Calculated properties

crystal; space group; system; method; remark; result
BiMgF5; C2/c; -; r2SCAN shifted to the HSE06 gap; -; "photon energy hν at the 1 per micron onset of direct absorption 6.67 eV; calculated absorption edge offset above Eg 0.20 eV; photon energy hν at the 10 per micron onset of direct absorption 6.83 eV; direct optical absorption coefficient α at λ = 589 nm 0.00 per μm; ideal solar cell efficiency for a 0.5 μm thick absorber with direct absorption only 0.0 %"
HfRu5Ga4; P4/mmm; -; r2SCAN; -; "avg. Bader vol. (Hf) 11.9 Å³; avg. Bader vol. (Ru) 17.0 Å³; avg. Bader vol. (Ga) 11.3 Å³"
Ti4NbRu; C2/m; -; r2SCAN; -; density of states at the Fermi energy 1.13 per eV per atom
Zr8Sb; I4/mmm; -; r2SCAN; -; DOS at EF with SOC 0.96 per eV per atom
NaCeAu2P2; P-3m1; -; r2SCAN; -; "EFG Vzz (Na) -0.19 ×10²¹ V/m²; electric field gradient asymmetry η at the sodium nucleus 0.00; unsigned quadrupole coupling constant (QCC) of Na 0.484 MHz; highest zero-field quadrupole resonance frequency of the Na nuclei 0.242 MHz; EFG Vzz (P) -4.69 ×10²¹ V/m²; electric field gradient asymmetry η at the phosphorus nucleus 0.00"
BaTh(PO4)2; C2, No. 5; -; r2SCAN shifted to the HSE06 gap; -; "photon energy hν at the 1 per micron onset of direct absorption 7.26 eV; calculated absorption edge offset above Eg 0.12 eV; photon energy hν at the 10 per micron onset of direct absorption 7.52 eV; direct optical absorption coefficient α at λ = 589 nm 0.00 per μm; ideal solar cell efficiency for a 0.5 μm thick absorber with direct absorption only 0.0 %"
Zr5NiAs3; P63/mcm, No. 193; -; r2SCAN; -; "unscreened Drude plasma energy 3.38 eV; minimum unscreened plasma energy over polarizations 2.21 eV; position of the lowest plasmon resonance 18.23 eV; opaque-surface solar absorptance α_sol 45 %; daylight transmission at 10 nm thickness 25 %; bandwidth of hyperbolic dispersion 0.00 eV"
RbSrUCl6; P-31c; -; r2SCAN+U; -; formation energy from the elements -2.44 eV atom⁻¹
CaIn5Al; P4/mmm; -; r2SCAN; -; "absorptive part of the interband relative permittivity at 0.5 eV 116; absorptive part of the interband relative permittivity at 0.75 eV 52; absorptive part of the interband relative permittivity at 1 eV 46; absorptive part of the interband relative permittivity at 1.25 eV 39; absorptive part of the interband relative permittivity at 1.5 eV 28; absorptive part of the interband relative permittivity at 2 eV 14"
Mo2RhIr; Pmm2; -; r2SCAN; -; "elastic stiffness C11 588 GPa; elastic stiffness C12 171 GPa; elastic stiffness C13 163 GPa; elastic stiffness C22 584 GPa; elastic stiffness C23 203 GPa; elastic stiffness C33 539 GPa"
EuBiVO5; P-1, No. 2; -; HSE06; -; calculated smallest direct band-gap energy Eg,dir 0.91 eV
Ca2PdZn3Ge4; P-4m2, No. 115; -; r2SCAN; -; density of states at the Fermi energy 0.34 per eV per atom
Hg2PdF4; Immm, No. 71; -; r2SCAN+rVV10; -; "EFG Vzz (F) 12.0 ×10²¹ V/m²; electric field gradient asymmetry η at the fluorine nucleus 0.43"
K2GeVF6; P-1, No. 2; -; r2SCAN+U; -; "mean-field estimate of the ordering temperature 1.8 K; paramagnetic Curie–Weiss temperature 1.8 K; magnon band width 0.55 meV"
V6NiIr; Pm-3, No. 200; Ir-193 Moessbauer spectrometry; r2SCAN; -; "Ir IS vs. Ir metal 2.61 mm/s; nuclear quadrupole splitting of Ir 0.00 mm/s"
NaIr4S8; Cm, No. 8; -; r2SCAN; -; formation energy from the elements -0.64 eV atom⁻¹
Rb2Ga2P2S9; Pmn21, No. 31; -; r2SCAN+rVV10 shifted to the HSE06 gap; -; "photon energy hν at the 1 per micron onset of direct absorption 4.00 eV; calculated absorption edge offset above Eg 0.34 eV; photon energy hν at the 10 per micron onset of direct absorption 4.36 eV; direct optical absorption coefficient α at λ = 589 nm 0.00 per μm; ideal solar cell efficiency for a 0.5 μm thick absorber with direct absorption only 0.2 %"
BaNiTiS3; Cmcm, No. 63; -; r2SCAN; -; "nickel site moment -0.13 μB; titanium site moment 0.21 μB"
Na2BaMg(PO4)2; P-3, No. 147; -; r2SCAN; -; "5p orbital population per Ba atom (occupied states) 5.9; occupied Ba 5p band center relative to the valence band maximum -10.07 eV; 3p orbital population per P atom (occupied states) 1.1; occupied P 3p band center relative to the valence band maximum -4.77 eV; 2p orbital population per O atom (occupied states) 5.2; occupied O 2p band center relative to the valence band maximum -2.46 eV"
YAm3Ti4O12; P1, No. 1; -; r2SCAN+U; -; "partial DOS of Y 4d states at EF per eV and Y atom 0.003; partial DOS of Am 6d states at EF per eV and Am atom 0.006; partial DOS of Am 5f states at EF per eV and Am atom 0.34; partial DOS of Ti 3d states at EF per eV and Ti atom 0.046; partial DOS of O 2p states at EF per eV and O atom 0.005"
Sr3YCr2O8; P1; -; r2SCAN+U; -; "density of states effective mass for electrons 8.4 m₀; conduction band effective density of states Nc at 300 K 6.1e+20 cm⁻³; spacing of the two lowest conduction bands in the spin channel of the CBM 1.67 eV; effective mass (holes) 3.8 m₀; density of states effective mass of holes 8.3 m₀; valence band effective density of states Nv at 300 K 6e+20 cm⁻³"
Ca2CuNSe; P4/mmm, No. 123; -; r2SCAN; -; formation energy from the elements -1.24 eV atom⁻¹
Sc2MgZrC; P4/mmm; -; r2SCAN; -; "EFG Vzz (Sc) -8.70 ×10²¹ V/m²; electric field gradient asymmetry η at the scandium nucleus 0.17; unsigned quadrupole coupling constant (QCC) of Sc 46.3 MHz; highest zero-field quadrupole resonance frequency of the Sc nuclei 9.89 MHz; EFG Vzz (Mg) 0.10 ×10²¹ V/m²; electric field gradient asymmetry η at the magnesium nucleus 0.00"
NaMo2O2(PO4)(P2O7); P21/c, No. 14; -; r2SCAN+U; -; "elastic stiffness C44 41.6 GPa; elastic stiffness C55 31.4 GPa; elastic stiffness C66 24.2 GPa; elastic stiffness C15 14.9 GPa; elastic stiffness C25 4.0 GPa; elastic stiffness C35 6.8 GPa"
BaLaMg2; P4/mmm, No. 123; -; r2SCAN; -; net magnetization 0.06 Bohr magnetons per atom
Rb2LiCu3F12; R-3m, No. 166; -; HSE06; -; calculated smallest direct band-gap energy Eg,dir 3.04 eV
Y2In9Sn; P4/mmm, No. 123; -; r2SCAN; elastically unstable; "elastic stiffness C11 74.3 GPa; elastic stiffness C12 43.2 GPa; elastic stiffness C13 44.2 GPa; elastic stiffness C33 75.2 GPa; elastic stiffness C44 -1.4 GPa; elastic stiffness C66 24.4 GPa"
Ti2OsPdSb2; I-42d; -; r2SCAN; -; "hole effective mass in the ab plane 0.98 m₀; mh* along c 0.97 m₀"
TaPt6Cu; P4/mmm, No. 123; -; r2SCAN; -; "intraband plasma frequency 4.44 eV; r.m.s. Fermi speed 3.77 ×10⁵ m/s; interconnect figure of merit ρλ 10.5 ×10⁻¹⁶ Ω m²; ħω_p,min 3.94 eV; largest principal plasma frequency 4.67 eV; resistivity–mean free path product along the best axis 9.72 ×10⁻¹⁶ Ω m²"
AsS; C2/m, No. 12; -; r2SCAN+rVV10; -; "4s orbital population per As atom (occupied states) 1.8; occupied As 4s band center relative to the valence band maximum -11.28 eV; 4p orbital population per As atom (occupied states) 2.9; 3p orbital population per S atom (occupied states) 4.4; occupied S 3p band center relative to the valence band maximum -4.15 eV"
Tl2Sr(TeO3)2; C2/m; -; r2SCAN+rVV10; -; "closest Te–O contact distance 1.86 Å; closest Sr–O contact distance 2.50 Å; closest Tl–O contact distance 2.52 Å"
RuIr2; Immm, No. 71; -; r2SCAN; -; "absorptive part of the interband relative permittivity at 3 eV 21; absorptive part of the interband relative permittivity at 5 eV 5.4"